Relaxed structures from a DFT study of amorphous Ti30Al45N25; melt-quenched

They can include metastable forms, forms that only their symmetry keeps from distorting, and reference structures, such as a clean host or a free molecule. Many lattices were held, and may come from another functional. Learned potentials proposed many of the starting structures, and made any amorphous part.

A cell of the glass (63 Al, 35 N and 42 Ti atoms), relaxed in PBEsol with its volume free:
140
Lattice="12.4277 0 0 0 12.4277 0 0 0 12.4277" pbc="T T T"
N 1.395 5.28 0.114
Al 0.026 0.699 0.215
Ti 1.532 3.266 0.2
Al 1.541 8.644 0.275
Ti 5.553 9.331 0.677
Al 5.373 12.164 0.694
Al 9.661 1.654 0.781
Ti 10.434 4.164 1.007
N 7.557 9.471 0.984
N 5.718 7.262 1.106
Al 3.104 10.804 1.094
Ti 7.961 5.135 1.195
Ti 5.262 5.092 1.325
Al 6.953 2.27 1.354
N 8.644 3.209 1.382
Al 4.195 2.332 1.515
Al 2.07 6.282 1.505
N 8.747 0.168 1.63
N 8.593 7.017 1.576
N 11.405 5.74 1.743
Al 0.604 10.943 1.677
Ti 9.452 8.94 1.761
Al 10.353 11.515 1.783
N 3.932 9.396 2.072
Ti 12.18 7.528 2.242
Al 1.642 1.37 2.265
N 3.656 5.747 2.334
Ti 7.457 10.971 2.34
Al 11.581 2.321 2.491
Ti 7.089 7.969 2.513
Ti 4.412 7.531 2.629
N 6.685 4.64 2.694
Al 9.82 6.192 2.831
Al 2.961 4.103 2.961
Ti 0.189 4.653 3.061
Ti 2.149 9.06 3.058
N 7.103 1.902 3.29
Al 8.716 0.872 3.426
Ti 8.469 3.629 3.447
N 10.452 7.98 3.392
Al 4.85 10.491 3.365
Al 11.921 0.113 3.722
N 7.921 9.443 3.651
Ti 11.476 9.869 3.692
Ti 5.623 3.212 3.805
N 5.876 7.331 4.02
N 0.513 8.332 3.952
Ti 2.101 11.746 4.017
N 4.106 12.15 3.991
Ti 6.063 0.343 4.168
Al 3.562 1.544 4.238
Ti 1.586 6.557 4.35
Al 6.738 5.614 4.365
N 3.157 7.794 4.362
N 1.78 4.32 4.465
N 11.98 5.653 4.644
Al 9.109 8.415 4.799
Al 8.435 11.065 4.826
Ti 0.846 2.306 4.885
N 4.977 4.736 4.951
Ti 11.568 7.438 5.14
Ti 6.379 9.053 5.143
N 10.064 10.169 5.057
Al 10.373 4.691 5.227
Al 10.417 1.869 5.289
Ti 4.484 6.614 5.267
Al 0.901 9.706 5.502
Ti 3.264 3.798 5.753
Al 3.529 9.044 5.797
N 11.552 3.287 5.904
Ti 4.11 11.593 5.965
Al 7.944 3.274 6.187
Ti 0.591 4.689 6.167
Al 0.347 12.376 6.219
Al 5.259 1.807 6.319
Ti 8.118 6.137 6.609
N 1.567 2.964 6.773
Ti 10.806 9.974 6.76
Al 6.69 11.457 6.795
Al 5.72 4.715 6.901
Al 9.286 0.066 7.085
N 0.158 10.696 7.064
Al 1.129 7.691 7.155
Ti 2.459 1.205 7.255
Al 7.913 8.923 7.403
Al 5.72 7.478 7.463
Al 10.247 7.53 7.533
Ti 12.166 2.316 7.602
Al 3.177 5.732 7.659
N 3.362 11.783 7.82
Ti 1.974 10.333 7.928
N 0.632 0.609 8.165
Al 10.117 5.017 8.181
Al 4.737 10.312 8.206
N 7.68 12.276 8.233
N 6.808 6.022 8.263
N 10.08 11.079 8.3
Al 6.963 1.582 8.416
Al 9.608 2.46 8.523
Ti 1.999 3.603 8.665
Al 0.344 5.832 8.704
Ti 7.563 4.194 8.826
Al 3.367 8.079 8.836
Ti 4.694 2.872 8.921
Ti 12.008 11.534 8.896
N 2.919 1.883 9.068
Al 9.877 9.401 9.395
N 5.488 0.954 9.502
Ti 8.109 7.019 9.518
Ti 3.696 0.171 9.558
N 3.631 4.53 9.607
Ti 5.192 5.847 9.621
N 0.84 10.222 9.602
Al 9.004 11.974 9.649
Ti 0.892 8.367 10.018
Al 5.952 8.724 9.975
Ti 6.378 11.643 9.975
Ti 1.152 1.461 10.086
Al 11.966 3.657 10.139
Al 10.88 7.027 10.072
Al 10.815 1.188 10.648
N 1.399 3.389 10.693
Ti 2.17 5.4 10.745
Al 8.309 2.179 10.805
Al 9.275 4.832 10.918
Al 4.052 10.359 11.015
Al 1.445 11.154 11.141
Al 5.732 1.559 11.316
Al 6.585 4.216 11.362
Al 3.695 7.662 11.412
Al 4.044 3.664 11.499
Al 8.034 9.589 11.508
N 11.078 4.503 11.57
Al 10.613 11.035 11.608
Al 6.429 6.839 11.818
Al 2.928 0.826 12.191
Al 9.159 7.167 12.156
Al 11.432 8.62 12.201
Ti 7.927 12.318 12.182
Al 12.1 5.979 12.326

A cell of the glass (63 Al, 35 N and 42 Ti atoms), relaxed in PBEsol with its volume free:
140
Lattice="12.4607 0 0 0 12.4607 0 0 0 12.4607" pbc="T T T"
N 1.485 0.823 0.029
Al 9.307 8.556 0.062
Al 9.331 11.265 0.072
Ti 2.594 8.874 0.302
Ti 11.941 0.301 0.351
Al 8.501 2.627 0.427
N 0.687 8.462 0.49
Ti 4.483 11.337 0.676
Ti 1.204 2.599 0.879
Ti 4.862 7.066 0.887
N 2.34 10.725 1.002
N 11.476 5.992 1.116
N 11.662 2.228 1.201
Al 7.79 6.437 1.167
Al 5.907 1.496 1.287
N 10.787 11.363 1.308
Ti 0.055 10.169 1.437
N 4.037 0.651 1.54
Ti 2.893 5.087 1.74
N 6.531 7.856 1.667
Ti 0.472 7.129 1.833
Ti 2.071 0.111 1.908
Ti 10.727 4.111 1.858
N 3.726 8.461 1.88
Al 7.015 11.627 1.875
N 8.897 3.255 2.157
Al 5.592 4.307 2.199
Ti 10.2 7.069 2.341
Ti 5.433 9.429 2.338
Al 8.058 8.954 2.37
Ti 3.609 2.414 2.463
N 4.57 5.926 2.509
Al 9.573 11.833 2.573
N 11.647 8.52 2.716
N 1.571 2.016 2.781
Ti 2.797 10.032 2.838
N 1.667 5.885 3.034
Al 11.878 1.693 3.059
Ti 8.238 4.661 3.33
N 10.17 0.92 3.403
Al 8.604 1.88 3.397
N 9.974 5.471 3.364
Ti 6.247 6.774 3.395
Ti 3.265 7.21 3.381
Ti 4.466 12.278 3.418
Ti 1.302 3.912 3.731
N 2.437 11.826 3.825
N 11.78 3.462 3.853
Al 0.74 8.853 3.851
Al 0.474 11.557 3.983
Al 10.652 9.347 4.114
N 9.473 10.786 4.129
Ti 6.02 2.019 4.177
N 4.079 1.7 4.323
Ti 2.133 1.272 4.594
Ti 7.472 10.812 4.577
N 12.371 0.838 4.826
Al 0.787 6.375 4.75
Al 8.377 8.116 4.849
Al 4.727 9.727 4.753
Ti 10.859 4.863 4.943
Al 5.955 4.536 4.969
Ti 10.423 12.266 5.002
Al 12.222 2.614 5.629
N 1.636 3.036 5.552
Ti 3.718 3.195 5.679
Al 4.939 7.023 5.68
Al 2.604 8.421 5.733
Ti 2.593 11.092 5.724
Al 7.929 0.782 5.847
Al 8.507 3.386 5.778
N 7.762 9.556 6.035
Al 5.474 12.089 5.99
Al 7.788 5.997 6.144
Al 0.185 9.892 6.083
Al 11.137 7.55 6.181
Al 2.679 5.759 6.424
Ti 0.232 0.081 6.704
Al 6.046 2.348 6.943
Al 6.074 9.118 6.854
Al 3.354 0.743 7.151
Al 0.068 5.29 7.277
N 12.165 2.045 7.496
N 3.292 4.123 7.53
Al 4.993 5.027 7.455
Ti 7.655 11.238 7.53
Ti 1.717 2.793 7.616
Al 10.641 3.249 7.614
Ti 8.62 8.668 7.614
Al 1.156 7.788 7.817
Al 10.202 12.31 7.759
N 10.378 7.725 7.938
N 9.457 10.526 7.946
Al 4.151 10.556 7.933
Al 9.736 5.835 8.028
Ti 3.964 7.717 8.156
Ti 11.17 9.657 8.239
Al 8.407 1.941 8.357
Al 6.601 6.949 8.395
Al 1.411 11.04 8.53
N 12.02 11.905 8.517
Al 5.717 0.345 8.87
Al 6.838 4.055 9.022
Al 2.445 5.205 9.002
Ti 4.253 2.863 9.052
Al 12.413 1.368 9.291
Ti 6.366 9.607 9.433
N 7.111 11.533 9.43
Al 2.589 0.81 9.597
N 8.117 8.454 9.603
Al 11.613 4.681 9.772
Ti 10.002 7.785 9.928
N 9.813 5.699 9.964
Al 2.178 8.993 9.971
Ti 8.896 10.442 9.997
Al 4.889 5.713 10.109
Al 0.553 6.813 10.248
N 10.844 9.595 10.163
Ti 9.096 3.812 10.39
Ti 11.469 11.493 10.368
Al 4.154 11.115 10.525
Al 1.721 3.13 10.595
Al 9.431 0.93 10.723
N 11.417 0.985 10.898
Al 4.542 8.241 10.867
Al 6.271 2.215 11.011
Al 7.349 7.371 11.04
Al 6.807 12.038 11.311
Al 12.176 9.003 11.418
Ti 11.332 2.812 11.744
Al 2.713 6.254 11.723
Ti 1.772 11.497 11.69
Al 6.725 4.835 11.808
Ti 10.117 5.896 12.025
N 12.403 10.861 11.966
Ti 3.527 1.23 12.08
Al 4.11 3.811 12.141
N 9.804 3.985 12.329
Al 0.377 5.072 12.436
Al 6.573 9.53 12.359

A cell of the glass (63 Al, 35 N and 42 Ti atoms), relaxed in PBEsol with its volume free:
140
Lattice="12.4211 0 0 0 12.4211 0 0 0 12.4211" pbc="T T T"
Ti 2.416 0.845 0.127
Al 5.317 4.225 0.122
Al 9.601 6.627 0.097
Al 7.511 12.185 0.125
Ti 7.555 2.617 0.202
Al 4.003 7.292 0.266
Ti 10.114 10.899 0.265
Ti 11.915 8.785 0.376
N 12.266 10.73 0.424
N 0.829 4.965 0.48
Al 5.966 9.302 0.569
Al 2.639 4.451 0.745
Ti 6.819 6.55 0.717
Ti 12.035 0.228 0.877
N 11.646 6.874 1.014
N 4.35 0.901 1.059
N 2.07 2.626 1.079
Ti 4.29 11.363 1.075
N 10.082 9.114 1.211
Ti 1.401 6.787 1.497
Al 1.493 10.756 1.6
Al 10.917 2.477 1.747
Ti 11.58 5.012 1.737
N 4.272 4.17 1.787
Ti 8.253 8.605 1.909
Al 6.082 1.06 1.973
Al 8.867 4.335 2.036
N 10.448 11.89 2.005
N 3.488 7.596 2.105
Ti 8.804 0.776 2.216
N 7.73 2.635 2.235
N 0.958 0.046 2.346
Ti 3.707 2.326 2.281
Al 10.683 7.616 2.472
Al 7.107 11.028 2.549
Ti 0.957 2.008 2.648
N 5.87 6.157 2.568
Ti 6.135 4.04 2.673
N 3.2 10.892 2.661
Al 5.526 8.036 2.817
Ti 3.845 5.797 2.903
Al 10.159 10.254 2.929
Ti 2.876 8.984 3.339
N 5.418 2.167 3.378
Al 0.233 9.107 3.363
Al 1.086 4.728 3.594
Al 7.551 6.21 3.562
Ti 11.124 0.386 3.662
N 7.334 8.223 3.668
N 2.615 1.76 3.834
Ti 4.813 10.924 3.906
Ti 2.233 12.164 4.014
N 9.025 0.9 4.116
Al 11.359 3.282 4.214
Ti 7.285 2.236 4.316
Al 10.746 5.887 4.417
N 4.63 8.985 4.415
N 7.088 4.313 4.493
N 6.738 11.047 4.514
Ti 9.223 8.282 4.644
N 4.341 5.328 4.723
Al 1.49 7.077 4.664
Ti 4.342 1.616 4.947
Ti 8.608 11.484 4.934
N 8.874 6.329 4.953
Ti 1.411 2.441 5.299
Ti 6.562 9.031 5.289
N 4.01 12.039 5.365
Ti 4.189 7.304 5.492
Al 11.05 10.49 5.498
Al 9.717 1.791 5.636
Ti 8.732 4.41 5.664
Al 2.844 4.707 5.702
Al 1.249 9.926 5.722
Ti 5.812 4.915 5.916
Al 11.755 7.912 5.878
Al 0.236 0.056 5.964
N 6.039 1.945 6.05
Ti 6.162 12.24 6.08
N 6.072 6.987 6.151
Ti 3.788 10.044 6.17
N 8.236 8.912 6.324
N 8.14 0.133 6.491
Al 12.314 4.526 6.49
Al 7.898 6.956 6.655
Ti 2.825 0.166 7
N 3.522 8.232 7.13
Ti 7.656 1.986 7.345
Al 10.289 6.154 7.353
Al 2.295 6.76 7.416
Ti 9.828 9.042 7.46
Ti 9.695 12.275 7.632
Al 12.293 1.85 7.748
Al 4.942 2.087 7.658
Al 2.418 2.873 7.677
Al 10.05 3.407 7.821
Ti 5.237 7.354 8.015
Al 5.428 10.708 8.124
N 3.547 11.005 8.082
Al 7.503 4.744 8.195
Al 0.123 8.965 8.153
Al 4.31 4.748 8.348
Al 0.705 11.658 8.543
N 5.991 9.035 8.696
Ti 2.717 9.257 8.672
N 9.332 10.583 8.701
Al 0.091 6.213 8.82
N 8.31 0.804 8.925
Al 7.735 9.608 9.044
Al 6.402 0.429 9.148
Al 8.088 7.076 9.525
Al 10.928 10.346 9.835
Al 6.274 3.133 9.946
Al 11.713 3.35 9.878
Al 1.64 4.42 9.902
Al 10.008 5.316 9.856
Ti 3.539 11.96 9.865
Ti 1.578 1.561 10.013
Al 8.842 2.344 9.974
Al 3.118 6.724 10.081
Al 10.729 7.819 10.194
Ti 8.747 11.84 10.219
Al 11.443 0.588 10.276
Al 5.644 5.875 10.431
Al 5.534 8.45 10.472
Al 3.704 3.305 10.702
Al 1.058 8.225 10.715
N 3.43 1.409 10.879
Al 5.88 11.054 10.985
Ti 0.939 11.154 11.233
Al 7.844 4.858 11.27
Al 3.301 9.612 11.445
N 0.566 0.848 11.605
Ti 12.127 5.904 11.572
Al 8.225 9.096 11.567
Al 5.208 1.204 11.721
Al 9.731 1.207 12.128
Al 10.166 3.911 12.102
Ti 0.421 2.968 12.339
N 2.615 11.201 12.369
